Q: What does r2SCAN on HSE06 geometries give for an iron substitutional on aluminum in w-aluminum nitride (charge -1, spin 2, about Cs symmetry, nucleus: N with 3 Al at 1.84 to 1.85 Å and 1 Fe at 2.04 Å, 2.04 Å from the atom with the most spin, mean of 2 alike)?
A: The quadrupole coupling eQVzz/h of ¹⁴N is -0.17 MHz and the net spin on the atom (in its Voronoi cell) is 0.080 electrons.

Q: What does r2SCAN on HSE06 geometries give for a phosphorus substitutional on nitrogen adjacent to a cadmium substitutional on gallium in hexagonal gallium nitride (charge 0, spin 1/2, about Cs symmetry, nucleus: N with 4 Ga at 1.94 to 1.96 Å, 3.17 Å from the atom with the most spin, mean of 2 alike)?
A: The quadrupole coupling eQVzz/h of ¹⁴N is 0.41 MHz and the net spin on the atom (in its Voronoi cell) is 0.051 electrons.

Task: estimate the r2SCAN on HSE06 geometries result for a silicon substitutional on boron adjacent to an aluminum substitutional on boron in h-boron nitride (P6_3/mmc, no. 194) (at the measured lattice, charge 0, spin 1/2, about C1 symmetry, nucleus: N with 3 B at 1.44 to 1.45 Å, 3.76 Å from the atom with the most spin).
Answer: quadrupole coupling eQVzz/h of ¹⁴N -0.03 MHz and net spin on the atom (in its Voronoi cell) 0.015 electrons

Q: What does r2SCAN on HSE06 geometries give for C on Si's site next to Hf on Si's site in beta-Si3N4 (P63/m) (charge -3, spin 1/2, about C1 symmetry, nucleus: N with 3 Si at 1.69 to 1.81 Å, 2.67 Å from the atom with the most spin)?
A: The quadrupole coupling eQVzz/h of ¹⁴N is -2.13 MHz and the net spin on the atom (in its Voronoi cell) is 0.031 electrons.